Calculations on an O vacancy near the interface of amorphous HfO2 on amorphous In2O3 (2.6 Å into the amorphous In2O3 from interface 2, at a site bonded to 4 In, Fermi level at the VBM of amorphous In2O3, against O2 molecules) with DFT-r2SCAN (remark: one site in one model; not converged with the cell's size; a lower structure may be missing; not checked against measurements) yield an E<sub>form</sub>(q = +2) of -1.66 eV. With RPBE//rev-vdW-DF2, we obtain for cyclo-CCCHCHCHCH_ads at the Ru(10-15) surface (remark: the same calculation in rev-vdW-DF2 missed its lab check) a reaction energy of formation from gaseous CH<sub>4</sub> and gaseous H<sub>2</sub> of 7.18 eV. With optB88-vdW//rev-vdW-DF2, we obtain for cyclo[C(CH2CH2)CHCHCHCH] adsorbed on Mo(110) (remark: the same calculation in rev-vdW-DF2 missed its lab check) a reaction energy of formation from gaseous CH<sub>4</sub> and gaseous H<sub>2</sub> of 4.82 eV. Calculations on Cl_i in a-Ga-Zn-O (Ga:Zn = 5:1) (site where the -1 charge state is a chloride anion, Cl coordinated to one Ga at 2.30 Å and two Zn at 2.33 and 2.81 Å, E<sub>F</sub> at the conduction band edge, with respect to 1/2 Cl<sub>2</sub>) with HSE06 (relaxed in HSE06) (remark: a learned potential made the glass; not checked against measurements; one site in one model; includes a lasting rearrangement of the glass) yield an E<sub>form</sub>, charge state -1 of -0.86 eV. With optB88-vdW//rev-vdW-DF2, we obtain for CH on the Ni/Si-terminated NiSi(111) surface at an initial Si adatom coverage of 7.8 nm⁻² (1.16 nm² surface supercell) (remark: the same calculation in rev-vdW-DF2 missed its lab check on clean surfaces; the surface itself rearranges) a reaction energy of formation from gaseous CH<sub>4</sub> and gaseous H<sub>2</sub> of 0.66 eV and an E<sub>ads</sub> − E<sub>ads</sub>(clean surface), positive if weaker of -0.30 eV. Calculations on interstitial O in amorphous InGaZnO4 of low density (5.24 g/cm³) (at a site where it rests at charge 0 as a peroxide ion, with O bonded to Ga at 1.94 Å, Ga at 1.97 Å, and O bonded to Zn at 1.97 Å, In at 2.34 Å, Fermi level at the conduction band minimum, against ½O2) with HISS (remark: a learned potential made the glass; not checked against measurements, and a related check on crystals missed; one site in one model; includes a lasting rearrangement of the glass) yield an E<sub>form</sub>, charge state -2 of -1.64 eV. With optB88-vdW//rev-vdW-DF2, we obtain for SiHBr2 adsorbed on Si-terminated tetragonal MoSi2(112) (remark: the same calculation in rev-vdW-DF2 missed its lab check) a formation energy E<sub>f</sub> with respect to gaseous HBr, SiH<sub>4</sub> and H<sub>2</sub> of -2.78 eV. With DFT-r2SCAN, we obtain for V_O near the Al<sub>2</sub>O<sub>3</sub>/Al<sub>0.25</sub>Ga<sub>0.75</sub>N(0001) interface (Ga-face (0001) Al<sub>0.25</sub>Ga<sub>0.75</sub>N/a-Al<sub>2</sub>O<sub>3</sub> interface 1, site 3.0 Å into the Al<sub>2</sub>O<sub>3</sub>, bonded to 4 Al, E<sub>F</sub> = E<sub>VBM</sub> of Al<sub>0.25</sub>Ga<sub>0.75</sub>N, μ from O<sub>2</sub> molecules) (remark: one site in one model; a lower structure may be missing; not checked against measurements) an E<sub>form</sub>(q = +2) of 1.50 eV. With RPBE//rev-vdW-DF2, we obtain for Ru(cyclo[CH2CHCHCHCHCH]) adsorbed on Al-terminated RuAl(100) (remark: the same calculation in rev-vdW-DF2 missed its lab check) a formation energy referenced to solid Ru and gas-phase CH<sub>4</sub> and H<sub>2</sub> of 7.19 eV. Calculations on CH<sub>2</sub>CH<sub>2</sub>OH* on Ir(111) with optB88-vdW//rev-vdW-DF2 (remark: the same calculation in rev-vdW-DF2 missed its lab check) yield a formation energy E<sub>f</sub> with respect to gaseous CH<sub>4</sub>, H<sub>2</sub>O and H<sub>2</sub> of 1.13 eV. Calculations on Cu(CH3N(CH3)CH2C(CH3)O) adsorbed on Al-terminated θ-CuAl2(001) with RPBE//rev-vdW-DF2 (remark: the same calculation in rev-vdW-DF2 missed its lab check) yield a formation energy relative to Cu(s), CH<sub>4</sub>(g), H<sub>2</sub>O(g), NH<sub>3</sub>(g) and H<sub>2</sub>(g) of 5.51 eV. Calculations on SiHCl<sub>2</sub>/CoSi<sub>2</sub>(111) (Si-terminated) with optB88-vdW//rev-vdW-DF2 (remark: the same calculation in rev-vdW-DF2 missed its lab check) yield a formation energy E<sub>f</sub> with respect to gaseous HCl, SiH<sub>4</sub> and H<sub>2</sub> of -2.65 eV. With r2SCAN+rVV10//rev-vdW-DF2, we obtain for Al(C<sub>2</sub>H<sub>5</sub>)<sub>3</sub>I/Al<sub>3</sub>Ti(110) (Al-terminated) (remark: the same calculation in rev-vdW-DF2 missed its lab check) a formation energy (reference phases: Al(s), CH<sub>4</sub>(g), HI(g), H<sub>2</sub>(g)) of 2.28 eV. Calculations on Ti(N(CH3)2)Cl2 adsorbed on Al-terminated γ-TiAl(110) with r2SCAN+rVV10//rev-vdW-DF2 (remark: the same calculation in rev-vdW-DF2 missed its lab check; the slab's lower magnetic state isn't used) yield a formation energy relative to Ti(s), CH<sub>4</sub>(g), NH<sub>3</sub>(g), HCl(g) and H<sub>2</sub>(g) of -3.26 eV. Calculations on CH<sub>3</sub>CH<sub>2</sub>CH on Co/Si-terminated CoSi(100) with RPBE//rev-vdW-DF2 (remark: the same calculation in rev-vdW-DF2 missed its lab check) yield a reaction energy of formation from gaseous CH<sub>4</sub> and gaseous H<sub>2</sub> of 2.82 eV. Calculations on interstitial H near the interface of Si<sub>3</sub>N<sub>4</sub> with GaN of either polarity (0.9 Å into the amorphous Si3N4 from interface 2, the N face, (000-1), of GaN against Si3N4, bonded to 1 N at charge +1, bonded to 1 Si at charge -1, Fermi level at the VBM of GaN, against H2 molecules) with DFT-HSE06 (remark: one site in one model; not checked against measurements) yield an E<sub>form</sub>(q = +1) of -3.35 eV, an E<sub>form</sub>(q = 0) of 1.60 eV and an E<sub>form</sub>(q = -1) of 2.86 eV. Calculations on CH<sub>2</sub>OH(ads) on Cl-precovered Rh(111) with an Cl areal density of 6.0 × 10^14 cm⁻² (1.01 nm² surface supercell) with r2SCAN+rVV10//rev-vdW-DF2 (remark: the same calculation in rev-vdW-DF2 missed its lab check on clean surfaces; the slab's lower magnetic state isn't used) yield a formation energy E<sub>f</sub> with respect to gaseous CH<sub>4</sub>, H<sub>2</sub>O and H<sub>2</sub> of 0.92 eV and an E<sub>ads</sub> − E<sub>ads</sub>(clean surface), positive if weaker of 0.05 eV. Calculations on CH<sub>3</sub>N(CH)CH on Al/Rh-terminated RhAl(110) with optB88-vdW//rev-vdW-DF2 (remark: the same calculation in rev-vdW-DF2 missed its lab check) yield a formation energy E<sub>f</sub> with respect to gaseous CH<sub>4</sub>, NH<sub>3</sub> and H<sub>2</sub> of 3.85 eV. Calculations on interstitial F in amorphous In-Ga-Zn oxide (In:Ga:Zn = 1:4:1) (at a site where it rests at charge -1 as a fluoride ion, with F bonded to Zn at 2.06 Å, Zn at 2.14 Å, In at 2.20 Å, Fermi level at the conduction band minimum, against ½F2) with DFT-HSE06 (remark: a learned potential made the glass; not checked against measurements; one site in one model) yield an E<sub>form</sub>, charge state -1 of -3.28 eV. Calculations on SiCl<sub>2</sub>CH<sub>2</sub>CHCH<sub>2</sub>/NiSi<sub>2</sub>(111) (Si-terminated) with rev-vdW-DF2 (remark: this method missed its lab check) yield a reaction energy of formation from gaseous CH<sub>4</sub>, SiH<sub>4</sub>, HCl and H<sub>2</sub> of -0.29 eV. With DFT-r2SCAN, we obtain for F on O's site in amorphous In-Ga oxide (In:Ga = 2:1) (at an O site originally bonded to Ga at 1.81 Å, In at 2.14 Å, In at 2.28 Å, Fermi level at the conduction band minimum, against ½F2 and ½O2) (remark: a learned potential made the glass; not checked against measurements; one site in one model) an E<sub>form</sub>, charge state +1 of -1.67 eV. With DFT-HSE06, we obtain for an interstitial O2 molecule in amorphous In-Zn oxide (In:Zn = 1:5) (at a site beside a void where it rests at charge 0 as a triplet O2 molecule, with O bonded to In at 2.62 Å, and O bonded to Zn at 2.44 Å, Fermi level at the conduction band minimum, against O2 gas) (remark: a learned potential made the glass; not checked against measurements, and a related check on crystals missed; without dispersion; one site in one model) an E<sub>form</sub>, charge state 0 of 1.11 eV. With DFT-HSE06, we obtain for SiO<sub>2</sub>/Si(110) interface with a nearby oxygen vacancy (5.5 Å into the amorphous SiO<sub>2</sub> from interface 2, site bonded to 2 Si, E<sub>F</sub> at the VBM of Si, vs. O<sub>2</sub> molecules) (remark: one site in one model; not converged with the cell's size; not checked against measurements) an E<sub>form</sub>(q = +2) of 7.74 eV. With DD-PBE0, we obtain for an interstitial N2 molecule in amorphous Ga2O3 (at a site beside a void where it rests at charge 0 as an N2 molecule, with N bonded to no metal, and N bonded to no metal, Fermi level at the conduction band minimum, against N2 gas) (remark: a learned potential made the glass; not checked against measurements; without dispersion; one site in one model) an E<sub>form</sub>, charge state 0 of 1.98 eV.